First-principles data

According to PBE, Hf2ErB6 (space group P6/mmm) has a cell volume per atom of 10.5 Å^3/atom.
At the PBE0 level, KAtF4 (space group I4/mcm) shows a calculated band gap Eg of 4.88 eV.
According to r²SCAN+U, FeClF2 (space group Cc) has a max. AM spin splitting of 0.19 eV, an average altermagnetic spin splitting of 0.029 eV and an energy by which the lowest altermagnetic ordering is favored over its best non-AM competitor of 42.7 meV per magnetic atom.
According to r2SCAN, ZrAc2MgO6 (space group R-3) has a cell volume per atom of 13.8 Å^3/atom.